Calculated properties

* the gas-phase reaction IrF5 → IrF4 + F: r2SCAN-D4//PBE0-D3(BJ) (remark: not checked against measurements) bond dissociation enthalpy at 298 K 199.7 kJ/mol
* gas-phase reaction GaMe2(SMe) → GaMe2 + SMe: CCSD(T)//PBE0-D3(BJ) (remark: not checked against measurements) bond dissociation enthalpy at 298 K 352.3 kJ/mol
* the gas-phase reaction BiMe2(nPr) → BiMe2 + nPr: r2SCAN-D4//PBE0-D3(BJ) (remark: not checked against measurements) bond dissociation enthalpy at 298 K 181.0 kJ/mol
* gas-phase reaction Sn(NHMe)4 → Sn(NHMe)3 + NHMe: ωB97M-V//PBE0-D3(BJ) (remark: not checked against measurements) bond dissociation enthalpy at 298 K 268.4 kJ/mol, Gibbs free energy change of the reaction at 298 K and 1 bar 214 kJ/mol, Gibbs free energy change of the reaction at 500 K and 1 bar 176 kJ/mol, Gibbs free energy change of the reaction at 700 K and 1 bar 138 kJ/mol
* the gas-phase reaction WF → W + F: CCSD(T)//PBE0-D3(BJ) (remark: a ground state's spin is unsure) bond dissociation enthalpy at 298 K 512.6 kJ/mol
* gas-phase reaction Ti(CH2tBu)Cl3 → TiCl3 + CH2tBu: ωB97M(2)//PBE0-D3(BJ) bond dissociation enthalpy at 298 K 217.5 kJ/mol
* gas-phase reaction Hf(NMe2)3(OEt) → Hf(NMe2)2(OEt) + NMe2: PBE0-D3(BJ) (remark: not checked against measurements) bond dissociation enthalpy at 298 K 370.6 kJ/mol, ΔS_rxn at 298 K and 1 bar 183 J/(mol K)
* the gas-phase reaction Ti(NMe2)3(OMe) → Ti(NMe2)2(OMe) + NMe2: ωB97M(2)//PBE0-D3(BJ) (remark: not checked against measurements) bond dissociation enthalpy at 298 K 331.0 kJ/mol
* gas-phase reaction SnFCl3 → SnCl3 + F: ωB97M-V//PBE0-D3(BJ) bond dissociation enthalpy at 298 K 450.3 kJ/mol, Gibbs free energy change of the reaction at 298 K and 1 bar 408 kJ/mol, Gibbs free energy change of the reaction at 500 K and 1 bar 380 kJ/mol, Gibbs free energy change of the reaction at 700 K and 1 bar 351 kJ/mol
* the gas-phase reaction SiH3(OSiH3) → SiH3 + OSiH3: ωB97M-V//PBE0-D3(BJ) (remark: not checked against measurements) bond dissociation enthalpy at 298 K 532.6 kJ/mol, Gibbs free energy change of the reaction at 298 K and 1 bar 487 kJ/mol, Gibbs free energy change of the reaction at 500 K and 1 bar 453 kJ/mol, Gibbs free energy change of the reaction at 700 K and 1 bar 419 kJ/mol
* gas-phase reaction BF3(NMe3) → BF3 + NMe3: r2SCAN-D4//PBE0-D3(BJ) (remark: this method missed its lab check) bond dissociation enthalpy at 298 K 121.4 kJ/mol
* the gas-phase reaction RhCp(CO)(OH2) → RhCp(CO) + H2O: ωB97M-V//PBE0-D3(BJ) (remark: not checked against measurements; a ground state's spin is unsure) bond dissociation enthalpy at 298 K 71.2 kJ/mol, Gibbs free energy change of the reaction at 298 K and 1 bar 31 kJ/mol, Gibbs free energy change of the reaction at 500 K and 1 bar 3 kJ/mol, Gibbs free energy change of the reaction at 700 K and 1 bar -24 kJ/mol
* gas-phase reaction Ti(NMe2)4 → Ti(NMe2)3 + NMe2: ωB97M(2)//PBE0-D3(BJ) (remark: not checked against measurements) bond dissociation enthalpy at 298 K 342.7 kJ/mol
* gas-phase reaction ScEt3 → ScEt2 + Et: CCSD(T)//PBE0-D3(BJ) (remark: not checked against measurements) bond dissociation enthalpy at 298 K 299.5 kJ/mol
* the gas-phase reaction Bi(iPr)3 → Bi(iPr)2 + iPr: r2SCAN-D4//PBE0-D3(BJ) (remark: not checked against measurements) bond dissociation enthalpy at 298 K 160.8 kJ/mol
* gas-phase reaction Si2Cl6 → SiCl3 + SiCl3: PBE0-D3(BJ) bond dissociation enthalpy at 298 K 307.9 kJ/mol, ΔS_rxn at 298 K and 1 bar 194 J/(mol K)
* gas-phase reaction BCl2(NMe2) → BCl(NMe2) + Cl: ωB97M(2)//PBE0-D3(BJ) (remark: not checked against measurements) bond dissociation enthalpy at 298 K 503.6 kJ/mol
* gas-phase reaction SnPhCl3 → SnCl3 + Ph: ωB97M(2)//PBE0-D3(BJ) (remark: not checked against measurements) bond dissociation enthalpy at 298 K 330.7 kJ/mol
* gas-phase reaction BiH2(NEtMe) → BiH2 + NEtMe: r2SCAN-D4//PBE0-D3(BJ) (remark: not checked against measurements) bond dissociation enthalpy at 298 K 143.0 kJ/mol
* gas-phase reaction ZrF4(CO) → ZrF4 + CO: CCSD(T)//PBE0-D3(BJ) (remark: not checked against measurements) bond dissociation enthalpy at 298 K 26.8 kJ/mol
* the gas-phase reaction V(NtBu)(NEtMe)3 → V(NtBu)(NEtMe)2 + NEtMe: PBE0-D3(BJ) (remark: not checked against measurements) bond dissociation enthalpy at 298 K 271.4 kJ/mol, ΔS_rxn at 298 K and 1 bar 216 J/(mol K)
* gas-phase reaction SbCl2(SH) → SbCl2 + SH: CCSD(T)//PBE0-D3(BJ) (remark: not checked against measurements) bond dissociation enthalpy at 298 K 249.2 kJ/mol
* gas-phase reaction CoCl2(CO) → CoCl2 + CO: ωB97M-V//PBE0-D3(BJ) (remark: this method missed its lab check; a ground state's spin is unsure) bond dissociation enthalpy at 298 K 29.6 kJ/mol, Gibbs free energy change of the reaction at 298 K and 1 bar -4 kJ/mol, Gibbs free energy change of the reaction at 500 K and 1 bar -28 kJ/mol, Gibbs free energy change of the reaction at 700 K and 1 bar -52 kJ/mol
* the gas-phase reaction MoCp(CO)2(NO) → MoCp(CO)2 + NO: r2SCAN-D4//PBE0-D3(BJ) (remark: not checked against measurements; a ground state's spin is unsure) bond dissociation enthalpy at 298 K 369.7 kJ/mol
* gas-phase reaction AlMe2Cl(NH3) → AlMe2Cl + NH3: ωB97M(2)//PBE0-D3(BJ) (remark: this method missed its lab check) bond dissociation enthalpy at 298 K 112.5 kJ/mol
* gas-phase reaction Ga(tBu)3 → Ga(tBu)2 + tBu: CCSD(T)//PBE0-D3(BJ) (remark: not checked against measurements) bond dissociation enthalpy at 298 K 260.7 kJ/mol
* gas-phase reaction LaCp2(NH2) → LaCp2 + NH2: ωB97M(2)//PBE0-D3(BJ) (remark: not checked against measurements) bond dissociation enthalpy at 298 K 394.6 kJ/mol
* gas-phase reaction AsCl2(NH2) → AsCl2 + NH2: ωB97M-V//PBE0-D3(BJ) (remark: not checked against measurements) bond dissociation enthalpy at 298 K 290.6 kJ/mol, Gibbs free energy change of the reaction at 298 K and 1 bar 245 kJ/mol, Gibbs free energy change of the reaction at 500 K and 1 bar 214 kJ/mol, Gibbs free energy change of the reaction at 700 K and 1 bar 183 kJ/mol
* gas-phase reaction SiFCl3 → SiCl3 + F: ωB97M-V//PBE0-D3(BJ) bond dissociation enthalpy at 298 K 644.2 kJ/mol, Gibbs free energy change of the reaction at 298 K and 1 bar 600 kJ/mol, Gibbs free energy change of the reaction at 500 K and 1 bar 570 kJ/mol, Gibbs free energy change of the reaction at 700 K and 1 bar 540 kJ/mol
* gas-phase reaction Rh(EtCp)(C2H4)2 → Rh(C2H4)2 + EtCp: CCSD(T)//PBE0-D3(BJ) (remark: not checked against measurements) bond dissociation enthalpy at 298 K 369.0 kJ/mol
* gas-phase reaction MoI4 → MoI3 + I: CCSD(T)//PBE0-D3(BJ) bond dissociation enthalpy at 298 K 218.2 kJ/mol
* the gas-phase reaction Sn(SiMe3)Cl3 → SnCl3 + SiMe3: PBE0-D3(BJ) bond dissociation enthalpy at 298 K 292.6 kJ/mol, ΔS_rxn at 298 K and 1 bar 172 J/(mol K)